Calculated properties

## Ni$_{4}$Zn (I4/m), (110) surface, 3.9 Å thick film
PBEsol results
γ$_{surf}$: 2.81 J/m²

## Sc$_{2}$RuZn$_{2}$ (I4/mmm), (110) surface, 9.1 Å thick film
HSE06 results
remark: doubtful: it includes the strain energy of another functional's geometry
γ$_{surf}$: 1.48 J/m²

## BaPd$_{2}$Au (R$\bar{3}$m), (11$\bar{2}$0) surface, 11.6 Å thick film
LDA results
γ$_{surf}$: 1.25 J/m²

## Y$_{3}$CuAl$_{3}$Si$_{2}$ (P$\bar{6}$2m), (10$\bar{1}$0) surface, 17.8 Å thick film
LDA results
remark: doubtful: it includes the strain energy of another functional's geometry
γ$_{surf}$: 1.44 J/m²